1. V_Si near the interface of SiO2 on strain-relaxed Si0.75Ge0.25(001), 7.9 Å deep in Si0.75Ge0.25 from interface 1, site coordinated by 1 Ge and 3 Si: r²SCAN (remark: one site in one model; one charge is only metastable; the same calculation in HSE06 missed its lab check) ε(+2/+1) − E_VBM, Si0.75Ge0.25 -0.44 eV, ε(+1/0) − E_VBM, Si0.75Ge0.25 -0.14 eV